Simulation summary

## Cd₅HgS₆ in P3m1, trigonal, P_S center (site 1 of 6), 1 in 18
LDA results
remark: doubtful
cell spin magnetic moment: 0.000 Bohr magnetons
max. atomic spin moment ms: 0.000 Bohr magnetons

## Al₃As₂Sb in P3m1, trigonal, Sn_Sb center, 1 in 4
r2SCANh results
calculated energy gap between occupied and unoccupied states: 0.000 eV

## AlTaO₄(110) surface in C2/m, monoclinic, 10.9 Å film
GGA-PBE results
average nearest-neighbour interatomic distance: 1.855 angstrom
extent of the slab's atomic coordinates along the surface normal: 9.887 angstrom
minimum nearest-neighbour distance: 1.804 angstrom

## YNbSi4 in Amm2
PET-OMAD-S (machine-learned potential) results
enthalpy of formation: -0.59 eV per atom

## VOCl in Pmmn, orthorhombic, 2D form, 2 layers
GGA-PBEsol results
electronic density of states near the Fermi level (within about 0.2 eV): 0.799 states/eV per atom
spin polarization near the Fermi level: 100 %
max. atomic spin moment ms: 1.919 Bohr magnetons

## WRuN in P4/nmm, neutral Ru vacancy, 24-atom cell
r²SCAN results
electronic density of states near the Fermi level (within about 0.4 eV): 0.645 states/eV per atom

## WS2 in P63/mmc, sheet, 3 layers
HSE results
calculated smallest valence-to-conduction band gap at the same k-point: 2.350 eV
lab value: bulk WS2 (P63/mmc): smallest direct gap = 2.0 eV (300 K, A exciton transition energy, exciton binding not added)

## CdCN₂ in C2/m, monoclinic
HSE results
calculated band gap Eg: 3.63 eV

## Ga₂AlP₂As(100) surface in I4̄m2, tetragonal, 5.9 Å film
HSE06@PBE results
calculated smallest valence-to-conduction band gap at the same k-point: 1.375 eV

## PtNi₂, (110)-oriented film, about 8 Å thick ({100} on the underlying cubic axes)
GGA-PBEsol results
WF: 5.29 eV

## GeSi3C3Sn in P3m1, neutral Si-on-C antisite (site 3 of 3), 32-atom cell
GGA-PBEsol results
electronic density of states near the Fermi level (within about 0.4 eV): 0.146 states/eV per atom

## ZrS2 in P21/c, neutral Cu interstitial, 24-atom cell, S-rich
SevenNet-0 (machine-learned potential) results
ΔEf: -0.20 eV

## rhombohedral LaAlO3 in R-3c
SCAN results
remark: doubtful: it includes the strain energy of another functional's geometry
enthalpy of formation: -3.74 eV per atom
lab value: formation enthalpy = -1801.6 kJ/mol, or -3.7345 eV/atom (perovskite, 298 K)

## Na₄BaS₂Br₂ in P4/mmm, tetragonal
GGA-PBEsol results
a: 4.942 angstrom
lattice constant c: 11.50 angstrom

## Sn3GeS4Se4 in P3m1
HSE06@PBE results
calculated smallest valence-to-conduction band gap at the same k-point: 1.157 eV

## Ge(110) surface, 4.0 Å film, hydrogen-capped
GGA-PBE results
surface energy γ relative to the bulk crystal and gas-phase H₂: 0.350 J/m2

## AlGaB₃N₂P₃ in Cm, monoclinic
GGA-PBEsol results
enthalpy of formation: -0.39 eV per atom

## alpha-quartz GeO₂
SevenNet-0 (machine-learned potential) results
maximum zone-centre vibrational frequency of the computational cell: 876.1 1/cm

## Ge₂Si(100) surface in Imma, orthorhombic, 4.0 Å film, hydrogen-capped
revPBE results
remark: doubtful: it includes the strain energy of another functional's geometry
surface energy γ relative to the bulk crystal and gas-phase H₂: 0.282 J/m2

## Ga₃N₂As in P3m1, trigonal, S_N center (site 1 of 2), 1 in 8
r²SCAN results
electronic density of states near the Fermi level (within about 0.4 eV): 0.112 states/eV per atom

## ordered WS₀.₇₅Se₁.₂₅ in Pm, monoclinic, neutral S_W center (site 2 of 4), 24-atom cell
PBE+D3(BJ) results
avg. 1NN radial relaxation around the defect (+ outward, − inward): 0.027 angstrom
displacement d_max of the most displaced host atom: 0.076 angstrom

## GeCSi₆O₁₆ in P4̄, tetragonal
vdW-DF-cx results
remark: doubtful
directionally averaged hole effective mass (harmonic mean): 7.274 m0

## AlCu(112̄0) surface in R3̄m, rhombohedral, 7.0 Å film
GGA-PBE results
surface energy σ: 1.07 J/m2

## rock-salt PbTe(001) surface in Fm3̄m, cubic, 16.4 Å film
LDA results
valence band maximum below the vacuum level: 5.00 eV
lab value: PbTe (Fm-3m): ionisation energy = 5 eV (photoemission threshold)